Simulation summary

According to r²SCAN, Tl₂PdCr₂S₆ (#12) has a Cr spin moment magnitude (with SOC) of 2.72 Bohr magnetons.
According to r²SCAN, TlSc₂PuO₈ (#65) has a Pu spin moment magnitude (with SOC) of 1.07 Bohr magnetons.
At the r2SCAN+U level, Ca₂LuWO₆ (#12) shows a W spin moment magnitude (with SOC) of 0.42 Bohr magnetons.
According to r2SCAN+U, Tl₂PuF₆ (#71) has a Pu spin moment magnitude (with SOC) of 3.40 Bohr magnetons and a total spin magnetic moment with spin-orbit coupling of 3.86 μB per formula unit.